Calculated properties

Within ωB97M-V/SMD//B3LYP-D4, aqueous hydrolysis of the Si–P bond in the SiF3–PH2 cluster model of P-doped Si (associative reaction in pure water with 3 more waters included explicitly) (remark: this method missed its lab check) is found to have a Gibbs free energy barrier at 25 °C (largest rise from the reactants or any preceding minimum) of 48.6 kJ mol⁻¹ and a lg(k/s⁻¹) per bond from Eyring theory in pure H2O at 25 °C of 4.3.
Within ωB97M-V/SMD//B3LYP-D4, the attack of H3PO4(aq) that breaks the Si–N bond of Si(NH2)3-NH2 (a cluster representing silicon nitride) (extra explicit waters: 4, etchant: 1 M, mechanism: associative) (remark: this method missed its lab check) is found to have a free energy ΔG at 25 °C of transition state 4 (formation of the Si-O bond) relative to the free reactants of -31.1 kJ mol⁻¹, a ΔG(INT4) vs. separated reactants (adduct, 25 °C) of -100.1 kJ mol⁻¹, a TS5 Gibbs free energy w.r.t. reactants at infinite separation (H transfer, 25 °C) of -78.5 kJ mol⁻¹, a ΔG for forming the fifth intermediate, an adduct, from the separate reactants at 25 °C of -126.0 kJ mol⁻¹, a ΔG(TS6, Si–N cleavage) vs. separated reactants at 25 °C of -76.4 kJ mol⁻¹ and a Gibbs free energy of the product complex relative to the separated reactants at 25 °C of -134.4 kJ mol⁻¹.